Simulation summary

vdW-DF2 predicts that CaLaCo4As4 in P4/mmm has a net magnetization of 0.26 Bohr magnetons per atom.
r2SCAN meta-GGA gives KRbGeI4 in Cmcm an E_f of -1.21 eV per atom.
DFT (PBEsol) gives Mn6FeCo5 (001) in Immm (film thickness 5.9 Å) a D(E) averaged from about 0.2 eV below to about 0.2 eV above EF of 1.226 states/eV per atom, a DOS spin polarization near EF of 28.93 % and a largest local magnetic moment (spin contribution) of 2.991 μB.
r2SCAN meta-GGA gives a vanadium-for-gallium substitution in hexagonal InGaO3 (1 of 6 replaced) a ΔE_sub of -0.75 eV.
r²SCAN+D3(BJ) predicts that a neutral aluminum vacancy defect in TiVAl2 in P4/mmm (36-atom cell, μi = μi(pure element)) has a formation energy E_f of 3.29 eV.
HSEsol gives the (010) surface of HgZnTe2 in Pna21 (8.9 Å film) an E_vac − E_VBM of 5.73 eV.
HSE06 hybrid DFT predicts that an aluminum-for-silicon substitution (next to 6 Si) in GeSi7 in R-3m (1 of 28 replaced) has a D(E) averaged from about 0.4 eV below to about 0.4 eV above EF of 0.393 states/eV per atom.
r2SCAN meta-GGA predicts that IrCoAl2 in P4/mmm (remark: doubtful) has a theoretical density of 10.09 g cm⁻³, an average distance from each atom to its closest neighbor of 2.518 Å, a unit-cell parameter a of 5.859 Å, a lattice parameter c of 5.848 Å and a mean bond length at the Ir site for 8-fold coordination of 2.550 Å.
r²SCAN-L predicts that KLi2AcBi2 in P-3m1 (remark: doubtful: it includes the strain energy of another functional's geometry) has an E_f of -0.80 eV per atom.
MACE-MPA-0 (machine-learned potential) gives V3Se2S2 in Cm an E_f of -0.82 eV per atom.
optB88-vdW gives IrCuAl2 in Fm-3m a D(E) averaged from about 0.4 eV below to about 0.4 eV above EF of 0.373 states/eV per atom.
MS-PBEl gives TiRh8 in I4/mmm a calculated bandgap energy of 0.00 eV.
r²SCAN+rVV10 predicts that a neutral rubidium vacancy defect (site 1 of 3) in Rb3BiF6 in R3 (30-atom supercell) has a net spin magnetisation per cell of 1 μB and a largest local magnetic moment (spin contribution) of 0.182 μB.
TPSS predicts that NaLiRu2O6 in C2 (remark: doubtful: it includes the strain energy of another functional's geometry) has an alloy formation enthalpy from the C2/m parent compounds LiRuO3 and NaRuO3 of 21.75 meV per atom.
HISS predicts that Ni2In3 in P-3m1 has a D(E) averaged from about 0.2 eV below to about 0.2 eV above EF of 0.243 states/eV per atom.
PBEsol+DMFT predicts that FePd3 (100) in I4/mmm (film thickness 3.8 Å) has a highest long-lived on-site d-electron moment in the paramagnetic (PM) phase of 3.111 μB and an instantaneous d-shell moment (maximum over sites) of 3.198 μB.
HSE06 hybrid DFT gives Sr2Pd2Zn3 (110) in C2/m (film thickness 11.4 Å) a calculated bandgap energy of 0.00 eV.
MACE-MPA-0 (machine-learned potential) gives a neutral Mo-on-Te antisite (site 1 of 4) in TiMo3Te8 in Cm (24-atom cell, from the pure elements) (remark: doubtful: it includes the strain energy of another functional's geometry) a formation energy E_f of 3.44 eV.
HSE06 hybrid DFT gives the (110) surface of SrSbO2Cl in P21/m (10.5 Å film) a calculated smallest direct gap of 4.298 eV.
r2SCAN meta-GGA predicts that a neutral strontium vacancy defect in SrMoNiP2 in I-4m2 (25-atom cell, μi = μi(pure element)) has a formation energy E_f of 2.85 eV.
r²SCAN+rVV10 gives InGa4Te7 in Pmn21 an E_f of -0.31 eV per atom.
DFT-LDA gives the (10-10) surface of MgY2S3 in P-3m1 (9.8 Å film) (remark: doubtful: it includes the strain energy of another functional's geometry) a γ_surf of 1.60 J/m².
HSE06 hybrid DFT predicts that Mg4YCu2 (10-11) in R-3m (film thickness 8.1 Å) has a D(E) averaged from about 0.2 eV below to about 0.2 eV above EF of 0.470 states/eV per atom.
PET-OMAD-S (machine-learned potential) predicts that Ni3CdO7 in R-3 has a B0 of 104 GPa.